pristine α-Al2O3(0001), Al atom (bonded to 3 C, and to 3 O of the surface) of intact adsorbed AlMe3, adsorption density 0.73 nm⁻²; r2SCAN ΔSCF on r2SCAN+rVV10 geometries (remark: its lab check passed, but had no case like this; its calibration, in a metal, may not carry over; at best metastable, as a reacted form is lower); Al 2p3/2 core-electron binding energy (CEBE) from the adsorbate-free substrate's vacuum level on a scale anchored to one measured line: 79.88 eV
dried amorphous SiO2, with strained, exposed Si and 1.4 free OH per nm², Al atom (bonded to O and 2 C, and to O of the surface) of intact adsorbed AlMe2(OiPr), coverage 0.69 per nm²; PBEsol ΔSCF on r2SCAN+rVV10 geometries (remark: its lab check passed, but had no case like this; one small patch, and a learned potential made the glass; the surface is metastable, as it has a lower form; its calibration, in a metal, may not carry over; at best metastable, as a reacted form is lower); Al 2p3/2 core-electron binding energy (CEBE) from the adsorbate-free substrate's vacuum level on a scale anchored to one measured line: 79.68 eV
clean RuAl(110), Al atom (bonded to H and N, and to 2 Ru of the surface) of intact adsorbed AlH3(NMe3), adsorption density 1.00 nm⁻²; r2SCAN ΔSCF on r2SCAN+rVV10 geometries (remark: its lab check passed, but had no case like this; partly dissociated, with a bond stretched by over 18%; its calibration, in a metal, may not carry over); E_B(Al 2p3/2) (E_F = 0, calibrated to one experimental line): 72.76 eV
clean AlN(10-10), surface Al atom (bonded to 3 N, and to Cl of the adsorbate; 0.1 Å below the adsorbate-free surface's top heavy atom) beside intact adsorbed SiMe3Cl, adsorption density 1.08 nm⁻²; HSE06 ΔSCF on r2SCAN+rVV10 geometries (remark: its lab check passed, but had no case like this; its calibration, in a metal, may not carry over; at best metastable, as a reacted form is lower); Al 2p3/2 core-electron binding energy (CEBE) from the adsorbate-free substrate's vacuum level on a scale anchored to one measured line: 78.15 eV
clean NiAl(110), surface Al atom (bonded to 6 Ni and 4 Al, and to S of the adsorbate; level with the adsorbate-free surface's top heavy atom; one of 2 alike) beside adsorbed atomic S, adsorption density 1.08 nm⁻²; RPBE ΔSCF on r2SCAN+rVV10 geometries (remark: its lab check passed, but had no case like this; its calibration, in a metal, may not carry over); E_B(Al 2p3/2) (E_F = 0, calibrated to one experimental line): 72.81 eV